Q: What does G0W0 from r2SCAN give for orthorhombic CsLi4AlAs2S (Ibam)?
A: The bandgap calculated with G0W0 is 2.82 eV.